[SevenNet-l3i5 (machine-learned potential)] AgSnSiGeTe₄ [P2/m, no. 10]: energy relative to the composition-weighted average of AgSnGe₂Te₄ and AgSnSi₂Te₄ in their P2/m forms = -2.893 meV per atom